HSE06+D3 gives Li$_{4}$NbSe$_{2}$Cl$_{3}$ in No. 187 a formation energy of -1.77 eV/atom. r²SCAN+rVV10 gives Tl$_{4}$ZrO$_{4}$ in No. 82 a formation energy of -1.55 eV/atom. DFT (r2SCAN) predicts that Ba$_{2}$TaO$_{3}$(BO$_{3}$) in No. 4 has a formation energy of -3.15 eV/atom. r²SCAN+rVV10 predicts that Th(SeO$_{3}$)F$_{2}$ in No. 2 has a formation energy of -2.87 eV/atom. DFT (r2SCAN) gives ScZrAl$_{2}$ in No. 38 a formation energy of -0.46 eV/atom. DFT (PBE) predicts that La$_{2}$Au$_{2}$Pb in No. 127 has a formation energy of -0.81 eV/atom. DFT (PBE) predicts that Eu$_{2}$O(OH)Cl in No. 12 has a formation energy of -2.29 eV/atom. r²SCAN+rVV10 predicts that K$_{5}$CoO$_{2}$Te in No. 123 has a formation energy of -1.26 eV/atom. DFT (r2SCAN) gives Li$_{4}$Ni$_{3}$CoO$_{8}$ in No. 12 a formation energy of -1.59 eV/atom. r²SCAN+U gives RbVF3 in R-3m a formation energy of -3.04 eV/atom. DFT (r2SCAN) predicts that Ta$_{6}$MnNi$_{2}$ in No. 140 (NM calculation) has a formation energy of -0.13 eV/atom. DFT (PBEsol) gives AgBS3 in P21/c a formation energy of -0.25 eV/atom.